Simulation summary

| Compound | Space group | Case | Functional | Remark | Result |
|---|---|---|---|---|---|
| solid Co(C6H12N3S2)3 (C6H12N3S2 has SMILES CN(C)C(=S)N=C([S-])N(C)C) | - | molecular crystal, space group Pca21, 4 formula units per primitive cell | rev-vdW-DF2 | this method missed its lab check on differences between like compounds | ΔZPVE (solid → vapor) -8.0 kJ mol⁻¹ |
| vacant O site in amorphous In–Ga–Zn oxide (In:Ga:Zn = 3:2:1) | - | 174-atom sample no. 5 | DD-PBE0 | a learned potential made the glass; not checked against measurements | depth of the thermodynamic transition level ε(+2/0) below the CBM, using the most stable site for each charge 0.29 eV |
| F in place of one Si atom in the top plane of the Si-terminated tetragonal WSi2(112) surface | - | F relaxes off the site | BEEF-vdW on rescaled rev-vdW-DF2 geometries | the same calculation in rev-vdW-DF2 missed its lab check on pure metals | E_sub (F from HF(g) − ½H2(g), Si to Si(s)) -0.25 eV; solute segregation energy (zero at the corresponding site 4.4 Å deep, negative where this site is more stable) -3.79 eV |
| pre-reaction complex of the gas-phase ligand exchange Si(CH3)4 + AlCl3 → SiCl(CH3)3 + Al(CH3)Cl2 | - | singlet | ωB97X-D3(BJ) | - | entropy minus the summed entropies of the isolated reactants, all at 1 bar and 298 K -144.8 J/(mol K); Σq_Hirshfeld (atoms of reactant 1) 0.27 e |
| amorphous In-Ga-Zn-O (In:Ga:Zn = 2:1:3) | - | Zn atom (bonded to 5 O; 3.02 Å from the defect) at an O vacancy holding one H (charge +1; as H on metal; the missing O was bonded to 1 In and 2 Zn; nearest metals Zn at 2.0 Å, Zn at 2.2 Å, In at 2.5 Å, Zn at 3.0 Å and In at 3.1 Å) | r²SCAN | not checked against measurements; a learned potential made the glass; without the cell's charged background, about 0.2 eV higher per unit of positive charge; with the core hole its sign may differ | initial-state ΔBE(Zn 1s) vs. the Zn mean in the defect-free film -0.79 eV; initial-state chemical shift of the Zn 1s XPS binding energy from the same atom's defect-free value 0.04 eV |
| NbBr4I···AlBrI2 product complex formed by gas-phase ligand exchange between NbBr5 and AlI3 | - | singlet | ωB97X-D3(BJ) | - | entropy minus the summed entropies of the isolated reactants, all at 1 bar and 298 K -181.6 J/(mol K); internuclear distance R(Br–Al) of the additional bond between the two reactant fragments 2.38 Å; Mayer bond index of the additional Br–Al bond joining the two reactants 0.71; Σq_Hirshfeld (atoms of reactant 1) 0.16 e |
| paired B_Al and O_N substituents at the 180° DW on (10-10) in wz-AlN | - | the zigzag inversion boundary IDB*, charge +1, defect at (0.333, 0.667, 0) and (-0.333, 0.333, 0) of the non-polar parent's cell, one defect per 93 Å² of wall, wall moving held flat | r²SCAN+rVV10 | not checked against measurements | barrier to domain-wall motion in the defect-free reference, same wall area 3.109 eV |
| Si(111) surface with its remaining dangling bonds terminated by H | - | reaction Cl* + H* → HCl(g) (recombinative desorption) at two neighbouring top atoms (Si-Cl and Ge-H), 1.15 nm² cell | r²SCAN+rVV10 | the saddle may be that of another motion | d(Cl–H) at the TS (bond formed) 1.29 Å; d(Ge–H) at the TS (bond cleaved) 4.59 Å; d(Si–Cl) at the TS (bond cleaved) 2.63 Å; lower bound on the imaginary mode frequency at the first-order saddle point 152 cm⁻¹ |
| the reaction AlCpI* → AlI* + (Cp)* on Al/Ni-terminated NiAl(110) | - | - | r²SCAN+rVV10//rev-vdW-DF2 | this method puts whole depositions too far uphill | reaction energy with each species adsorbed separately 0.00 eV |
| gas-phase ion-pair formation e⁻ + IrCp(CO)(N2) → Ir(CO)(N2)⁺ + Cp⁻ + e⁻ | - | - | r²SCAN-D4//ωB97X-D3(BJ) | not checked against measurements | 0 K thermochemical threshold energy 10.27 eV |
| the gas-phase dissociative electron attachment e⁻ + TaF3(OH) → TaF2(OH)⁻ + F | - | - | PBE0-D3(BJ)//ωB97X-D3(BJ) | not checked against measurements | 0 K thermochemical threshold energy 5.22 eV |
| Cu (copper) | No. 225 | in shear on (110) along [001], other stresses relaxed | r²SCAN | past the first instability in r2SCAN | lowest vibrational frequency of a small supercell strained 21% in shear (rigid translations removed, imaginary shown as negative) -1.04 THz; lowest vibrational frequency of a small supercell strained 24.5% in shear (rigid translations removed, imaginary shown as negative) -1.81 THz |
| gaseous GeMeF⁻ | - | doublet, anion of: fluoro(methyl)germanium | ωB97X-D3(BJ) | - | Ge-C internuclear distance 2.041 Å; Ge-F internuclear distance 1.863 Å; bond angle ∠(C–Ge–F) 94 deg |
| gas-phase dissociative electron attachment e⁻ + MoCl5(NHtBu) → MoCl4(NHtBu)⁻ + Cl | - | - | r²SCAN-D4//ωB97X-D3(BJ) | not checked against measurements; the neutral has a lower form | 0 K thermochemical threshold energy -1.85 eV |
| amorphous InGaZnO4 with a low mass density of 5.24 g cm⁻³ | - | Ga atom (bonded to 4 O; 3.42 Å from the defect) at interstitial H (charge -1; as H on metal; nearest metals Ga at 1.6 Å, In at 2.7 Å, Ga at 2.7 Å, Ga at 2.9 Å and Zn at 2.9 Å) | LAK on r²SCAN geometries | such values missed their lab check; a learned potential made the glass; usually not the lowest form at this charge | ⁷¹Ga quadrupole coupling constant (C_Q) -7.4 MHz |
| non-crystalline In-Ga oxide of metal composition In:Ga = 1:5 | - | Ga atom (bonded to 5 O; to 4 O without the defect; 2.44 Å from the defect) at an O vacancy (charge +2; the missing O was bonded to 3 Ga; nearest metals Ga at 1.7 Å, Ga at 2.1 Å, Ga at 2.2 Å, Ga at 2.4 Å and Ga at 3.2 Å) | HSE06 on r²SCAN geometries | such values missed their lab check; a learned potential made the glass | ⁷¹Ga quadrupole coupling constant (C_Q) -9.6 MHz |
| Pb (lead) | No. 225 | coherent twin boundary on (111) | PBEsol on r²SCAN geometries | not checked against measurements | planar fault energy 22.0 mJ/m² |
| bare TiN(100) | - | reaction Ru(chd)(CO)3 → Ru(chd)(CO)2* + CO* (Ru(chd)(CO)3 = tricarbonyl(1,3-cyclohexadiene)ruthenium) at a full inhibitor layer of acetic acid (bound by AcOH → C2H3O2* + ½ H2; 5.6 per nm²), 1.78 nm² cell, gas at 10 Pa | transition-state theory on optB88-vdW//r²SCAN+rVV10 | not checked against measurements; from a constrained structure, not a true saddle; with estimated vibrations | log10 of the reaction probability per surface collision at 250 °C -36.8 |
| Au | Fm-3m | vanadium (V, which isn't a vacancy) on Au's site | GGA-PBEsol | this method missed its lab check | ΔE^f (hydrostatic, ΔV/V_0 = -1.5%) -36 meV; ΔE^f (hydrostatic, ΔV/V_0 = +1.5%) 32 meV; strain-induced change in formation energy, (111) biaxial strain of -2% -64 meV; strain-induced change in formation energy, (111) biaxial strain of +2% 5 meV; ΔE^f (σ ∥ [100], ε = -1%) -4 meV; ΔE^f (σ ∥ [100], ε = +1%) -2 meV |
| Si–O scission by 2 HF(aq) in the Si(OH)2F-OSiH3 cluster representing SiO2 | - | 3 further explicit waters, etchant at 1 mol/L, its parts already together, associative path | PBE0-D3(BJ)/SMD//B3LYP-D4 | this method missed its lab check | ΔG of the product complex vs. separated reactants (25 °C) 7.3 kJ mol⁻¹ |
| 6-cation-layer brookite TiO2(100) slab in vacuum | - | indexed on a 9.2 × 5.4 × 5.1 Å cell, with 1 H2O taken up on each face per 28 Å² cell | r²SCAN+rVV10 | not checked against measurements | layer-averaged bond length for cation layer 1 (layer 1 outermost, both faces averaged) 1.892 Å; layer-averaged bond length for cation layer 2 (layer 1 outermost, both faces averaged) 1.941 Å; layer-averaged bond length for cation layer 3 (layer 1 outermost, both faces averaged) 1.944 Å |
| polar orthorhombic (Pca21) ZrO2 with Si on 6.25% of the cation sites | - | (001) film at -3% biaxial strain, one quasi-random Zr30Si2O64 cell | HSE06 on r²SCAN+rVV10 geometries | not checked against measurements | theoretical electronic band gap (counting any defect levels) 5.35 eV |
| single gas-phase pair of neutral In atoms | - | lowest electronic state found, relative to the separate atoms | scalar-relativistic Hartree-Fock | not checked against measurements | interaction energy at a separation of 2.4 Å 0.523 eV; interaction energy at a separation of 2.6 Å -0.055 eV |
| amorphous Al2O3 | - | reaction Al-O + NH3 → Al-NH2 + H-O of one molecule with one Al-O bond, at one 1.91 Å bond picked as typical, with the attacked Al bonded to 5 O, and the leaving O to 4 Al at angles of 91°, 92° and 156° to the bond | r²SCAN on r²SCAN+rVV10 geometries | barely checked against measurements; a learned potential made the glass; other bonds change too; probably about 0.2 eV too low, to judge by coupled cluster on molecules; the search is unsure in glasses with a metal; includes the molecule's move from another atom, where it may react more easily; the attacked bond doesn't fully break; the starting state may be no true minimum | barrier to reaction from the molecule's energetically most favourable state beside the bond 1.65 eV |
| aqueous equilibrium [Hf(H2O)8]⁴⁺ ⇌ [Hf(OH)(H2O)7]³⁺ + H⁺ | - | - | DLPNO-CCSD(T)/CBS//B3LYP-D4 plus ωB97M-V/SMD solvation with no outer waters and a literature proton hydration energy | the same calculation in ωB97M-V/SMD missed its lab check; the method's mean absolute error on like measurements is 4.4 log units | acid dissociation constant (pKa) at 25 °C -7.9 |
| Y_Hf substitutional defect in the Ti3AlC(001)/m-HfO2(001)/Ti3AlC(001) heterostructure | - | 2.9 Å from the electrode's outer plane at interface 1, at a site bonded to 6 O, 7.5×10¹³ per cm² | LAK | one site in one model | Bader charge transfer from defect to electrode, in electrons gained by the electrode -0.15; Bader partial charge of Y 2.21 e |
| α-cristobalite SiO2(101) with 4.9 single silanols per nm² | - | reaction Sn-O-H* + HfCl4 → Sn-O-HfCl3* + HCl (next cycle's ligand exchange; following O-H* + SnCl4 → O-SnCl3* + HCl and then O-SnCl3* + H2O → O-SnCl2(OH)* + HCl and then O-SnCl2(OH)* + H2O → O-SnCl(OH)2* + HCl and then O-SnCl(OH)2* + H2O → O-Sn(OH)3* + HCl; the grafted Sn is bonded to one O and one OH of the surface), 1.63 nm² cell | RPBE//r²SCAN+rVV10 | r2SCAN+rVV10 missed its lab check on barriers; a lower path may exist | E_a from the adsorbed state 1.05 eV; TS energy vs. separated reactants 0.57 eV; activation energy of the reverse reaction starting from the adsorbed products 0.04 eV; overall energy barrier including desorption (largest rise from any state to a later one) 1.05 eV |
| TiAl3 (titanium trialuminide) | No. 139 | diffusion of interstitial fluorine | RPBE on rescaled r²SCAN geometries | not checked against measurements | activation energy for migration in the (001) plane neglecting zero-point energy 0.16 eV; diffusion barrier in the (001) plane with r2SCAN zero-point correction 0.14 eV |
| 8-formula-unit anatase TiO2 cell containing 2 Lu_Ti and 1 oxygen vacancy (V_O) | - | lowest arrangement found, stress-free, space group P1, the ideal anatase cell's axes a ≤ b, single domain at 0 K and fixed strain | DFT-LDA | the same calculation in r2SCAN+rVV10 missed its lab check; the anatase cell is probably only metastable; the anatase cell is partly reconstructed | static relative permittivity ε_r (lowest principal value) 14.1; intermediate principal static dielectric constant 20.6; max. principal static k-value 21.3 |
| otherwise H-covered Ge(001)-2×1 | - | band of the bend of GeH bonded to two Ge (the higher in wavenumber of 2 such; one mode per cell) at the reacting site after the step GeH3* → GeH* + H2(g) (at the two atoms of one dimer (Ge-GeH3 and Ge-H)), 2.6 nm² cell | GGA-PBEsol | the product may have lower forms | harmonic wavenumber 564 cm⁻¹ |
| TiSi2 (titanium disilicide) | No. 70 | diffusion of interstitial cobalt, axes a < b < c | optB86b-vdW on r²SCAN geometries | - | magnetic moment of Co at the transition state 0.0 Bohr magnetons |
| a 3-atom Al cluster on Si(111), with one H on each top Si atom | - | unreacted with the surface | GGA-PBEsol | the same calculation in r2SCAN+rVV10 missed its lab check; rests on an intact structure that is metastable against reacting with the surface; the flat form may be barely stable, or a saddle; the flat form isn't level | energy of the heaped or upright form less the flat-lying form 0.31 eV |